Simulation summary

Ga10La2Pd, film, in (101) orientation,, thickness ≈ 13 Å, indices referred to the ordered cell, In substituted for the outermost Ga by DFT (PBEsol) → mean nearest-neighbour distance 2.638 Å, thickness d from the bottommost to the topmost atom 13.08 Å, nearest-neighbour separation between a substitutional atom and the host film 2.627 Å
KRbS4Sc2 (space group No. 187) by rev-vdW-DF2 → calculated maximum gap around the Fermi energy 1.730 eV, calculated electronic gap between occupied and empty levels 1.730 eV
CoCrPt2 (space group No. 123), Cu replacing Co, 1 of 8 replaced by DFT (r2SCAN) → electronic DOS in a window of about ±0.4 eV centered on the Fermi energy 0.777 states/eV per atom, spin polarization near EF 30.10 %, net spin magnetization integrated over the cell 40.07 μB, maximum site-projected spin moment 3.133 μB
CrNbO6Sr2 (space group No. 12), neutral Sr vacancy, 30-atom host supercell by DFT (PBEsol) (remark: not the ground state) → net spin magnetization integrated over the cell 7 μB, maximum site-projected spin moment 1.898 μB
half-Heusler RuSbV by r2SCAN+rVV10 → atomic volume 17.9 Å³ per atom
Ga2SSe2 (space group No. 109), Ge replacing Ga, 1 of 12 replaced by DFT (r2SCAN) (remark: doubtful) → net spin magnetization integrated over the cell 0.333 μB, maximum site-projected spin moment 0.055 μB
Ca2MgS3 (space group No. 71), (001) surface, thickness t = 11.6 Å by DFT (r2SCAN) → EA 1.47 eV
Cu2MnPt (space group No. 139) by DFT (r2SCAN) → unit-cell parameter a 3.738 Å, cell length c 7.576 Å, mass per unit volume 11.83 g/cm³, mean nearest-neighbour distance 2.643 Å, minimum atomic pair distance r_min 2.643 Å
Al2CaNi3 (space group No. 191), neutral Ca vacancy, 36-atom host supercell by DFT (r2SCAN) → mean outward NN displacement Δr around the defect 0.041 Å, max. displacement of host atoms 1.249 Å
AuPt12Sb3 (space group No. 123), Zn replacing Pt (site 1 of 5), 1 of 24 replaced by DFT (r2SCAN) → electronic DOS in a window of about ±0.4 eV centered on the Fermi energy 0.467 states/eV per atom
HfO8RuW2 (space group No. 35) by r2SCAN-L → electronic DOS in a window of about ±0.4 eV centered on the Fermi energy 0.343 states/eV per atom
Ag3Al4Sr2Zn (space group No. 21), Au replacing Ag (4-fold site), 1 of 9 replaced by r2SCAN+SOC (remark: doubtful: it includes the strain energy of another functional's geometry) → substitution energy -1.10 eV
Sc5As3 (space group P63/mcm), neutral As vacancy, 32-atom cell by DFT (r2SCAN) → mean outward NN displacement Δr around the defect 0.001 Å, max. displacement of host atoms 0.114 Å
Sn3Se3S (space group P21/m), sheet, 1 layer by rVV10 → EA 4.84 eV
GaIn5P2Sb4 (space group No. 25), Mg replacing In (site 4 of 5), 1 of 10 replaced by hybrid DFT (HSE06) (remark: doubtful: the cell isn't fully relaxed) → calculated electronic gap between occupied and empty levels 0.000 eV, net spin magnetization integrated over the cell 0.250 μB, maximum site-projected spin moment 0.096 μB
BiLi4Rb2Sb (space group No. 25), neutral Li-on-Sb antisite, 32-atom host supercell by BEEF-vdW → net spin magnetization integrated over the cell 2 μB, maximum site-projected spin moment 0.025 μB